## H interstitial in amorphous In-Si-Zn-O (In:Si:Zn = 3:1:2)
DD-PBE0 results
remark: a learned potential made the glass; not checked against measurements; in r2SCAN it would probably ionise first at some sites; a larger cell would probably lower r2SCAN's barrier at some sites
standard deviation across sites of the minimum activation energy for a single hop of H from a metal to a hydroxyl, in the -1 charge state: 0.38 eV

## interstitial O near the a-La₂O₃/a-SiO₂ interface, interface 1, 1.8 Å deep in a-La₂O₃, charge +2 with 4 La neighbours, charge -2 with 4 La neighbours, Fermi energy at the a-La₂O₃ valence-band top, O₂-molecule reservoir
r²SCAN results
remark: one site in one model; includes a wider rearrangement of the stack; the defect moves or rebonds away from this site; not converged with the cell's size; not checked against measurements
formation energy of the -1 charge state: 0.83 eV
formation energy of the -2 charge state: 1.39 eV

## OH-terminated α-cristobalite SiO₂(101) with 4.9 single Si-OH groups per nm², band of the bend of OH bonded to Zr (2 modes per cell) at the reacting site before the step Zr-O-H* + Hf(NMe2)4 → Zr-O-Hf(NMe2)3* + HNMe2 (earlier: ZrCl4 binds at O-H and loses Cl as HCl, then H2O replaces the grafted group's Cl with OH, releasing HCl (three times)), computational cell 1.6 nm² in area
r2SCAN+rVV10 results
remark: such values missed their lab check in r2SCAN+rVV10; less sure, as it couples to atoms that were held
harmonic vibrational frequency (intensity-weighted average): 634 cm⁻¹
harmonic wavenumber ν̃ of the deuterated analogue (D instead of H): 473 cm⁻¹

## Ge, N on a lattice site next to As on a lattice site, lowest-energy configuration for each charge state
HSE06 results
relaxation volume in charge state 0: -19.8 Å³
slope of the defect formation energy versus biaxial strain in the (001) plane (tensile positive) for charge state 0: 117 meV/%
strain derivative of the defect formation energy for uniaxial stress along [110] (tensile strain positive), charge state 0, minimum over defect orientations: -17 meV/%
maximum ∂E_form/∂ε over orientations, uniaxial tension along [110] with lateral relaxation, charge state 0: 131 meV/%

## indium gallium oxide (amorphous, 1 In per 5 Ga), Ga atom (bonded to 5 O at 1.84 to 2.27 Å), non-defective cell, melt-quench realization 5
HSE06 on r2SCAN geometries results
remark: such values missed their lab check; a learned potential made the glass; the sign means little, as η is near 1
C_Q(⁷¹Ga): 18.1 MHz

## hydroxylated α-Al₂O₃(0001) (15.3 bridging OH/nm²), C atom (bonded to 3 H and C; one of 6 alike) of intact adsorbed In(acac)3, adsorption density 0.73 nm⁻²
r2SCAN ΔSCF on r2SCAN+rVV10 geometries results
remark: its lab check passed, but had no case like this
C 1s BE (vs. E_vac of the adsorbate-free surface, one-point calibration to experiment): 289.58 eV

## VN [P6̄m2], Ti interstitial migration
r²SCAN results
Q_Bader(Ti), lowest-energy state: 1.66 e
magnetic moment of Ti in the lowest-energy state: 0 Bohr magnetons
relaxation volume in the lowest-energy state: 21.4 Å³
d_min(Ti-N) in the lowest-energy configuration: 2.05 Å
d_min(Ti-V) in the lowest-energy configuration: 2.63 Å

## t-Hf₀.₅Zr₀.₅O₂:Pr (P42/nmc) with 18.8% Pr on the cation sublattice and 4.69% charge-compensating V_O on the O sublattice, zero stress, one Hf₁₃Zr₁₃Pr₆O₆₁ special quasirandom structure (SQS)
r2SCAN+rVV10 results
remark: not checked against measurements; the tetragonal cell is distorted, and is tetragonal only on average; nearer to cubic than to tetragonal; 4f levels left out
calculated VBM–CBM gap (counting any defect levels): 4.15 eV

## the reaction Si2H6* → 2 SiH3* on Si-terminated CoSi2(111) precovered with 9.9 Cl per nm², 1.12 nm² cell
RPBE//rev-vdW-DF2 results
remark: the surface itself rearranges; the layer has a lower arrangement that the search missed; the layer rearranges into a higher form than its reference, and a lower one may exist; may include a further rebuilding of the surface; no saddle, and the path may rise further; the reactant is unbound in this method, so this means little
activation energy along the proposed path, from the adsorbed reactant: 4.89 eV

## V₂N [P3̄1m], Ag on the vanadium site
r²SCAN results
q_Bader(Ag): -0.22 e
atomic magnetic moment of silver: 0 Bohr magnetons
relaxation volume: 6.1 Å³
minimum Ag-N distance: 2.19 Å
minimum Ag-V distance: 2.66 Å

## monoclinic ZrO₂ [P2₁/c], Os on the Zr site, charge 0, spin 1, about C1 symmetry, nucleus: O with 1 Os at 1.92 Å and 2 Zr at 2.08 to 2.22 Å, 1.92 Å from the atom with the most spin
DD-PBE0 on HSE06 geometries results
¹⁷O isotropic hyperfine coupling constant: -5.13 MHz
¹⁷O anisotropic HFCC A_aniso (A∥ = A_iso + 2A_aniso): 6.47 MHz
¹⁷O quadrupolar coupling constant CQ: -3.56 MHz
N↑ − N↓ in the atom's Voronoi cell: 0.158 electrons

## a free-standing (111) film of 6 cation layers cut from polar orthorhombic (Pca21) Hf0.5Zr0.5O2, polar axis c, Hf and Zr in alternate planes, with 1 × (OH⁻ added on the positive face and H⁺ added on the negative face), doped with 2 N for O and 1 O vacancy per 45 Å² cell, dopants in the outermost cation layer at the polarization's negative face
one-shot HSE06 on r2SCAN+rVV10 orbitals and geometries results
remark: not checked against measurements; includes a lasting rearrangement of the host
E_sol (NH₃ in, H₂O out): 2.207 eV per N

## baddeleyite-type HfO₂, Sn on the Hf site next to Sn on the Hf site, charge -1, spin 1/2, about C1 symmetry, nucleus: Hf with 7 O at 2.06 to 2.24 Å, 4.0 Å from the atom with the most spin
DD-PBE0 on HSE06 geometries results
remark: this charge is never the stable one; the isotropic part lacks core polarization
A_iso(¹⁷⁷Hf): 9.29 MHz
¹⁷⁷Hf anisotropic hyperfine parameter b (A∥ = a + 2b): 0.91 MHz

## MgO, Sc–vacancy pair moving on the Mg sublattice, path: the lowest for long-range travel, charge -1
PBEsol results
remark: not checked against measurements
lowest principal component of the activation elastic dipole tensor, transition state minus the orientation average of the ground state (positive if the crystal expands): -3.7 eV
second-largest eigenvalue of the migration dipole tensor P_sad − ⟨Pgs⟩, ground state averaged over its orientations, positive sign for dilation: -1.3 eV
largest principal value of the saddle-point elastic dipole tensor relative to the orientationally averaged ground-state dipole tensor (positive for lattice expansion): 18.1 eV

## vertically stacked bilayer of SnSSe over SnSe₂ (SnSSe ordered Se-Sn-S from below) in AbC AbC stacking, atomic planes listed from the bottom, A/B/C for anions, layers strained to share one in-plane unit cell
HSE06 on r2SCAN+rVV10 geometries results
remark: not checked against measurements
E_VBM − E_vac(top) at 0.24 of the way from Γ to M: -6.744 eV
fraction of the VBM state localized on layer 1 from the bottom: 96 %
fraction of the VBM state localized on layer 2 from the bottom: 4 %
CB edge position (M point) vs. top vacuum level: -5.352 eV
fraction of the CBM state localized on layer 1 from the bottom: 68 %
fraction of the CBM state localized on layer 2 from the bottom: 32 %

## monoclinic Ga₂O₃, Se on the O site, on O bonded to 3 Ga at 1.91 Å on average, magnetization 1 μB per cell at charge +1 and 0 μB per cell at charge 0
HISS results
remark: one charge is never the lowest (negative U); such values missed their lab check
classical (Franck-Condon) emission energy for radiative electron capture at charge +1: 2.27 eV
vertical optical ionization energy, electron to the conduction band, initial charge state 0: 4.45 eV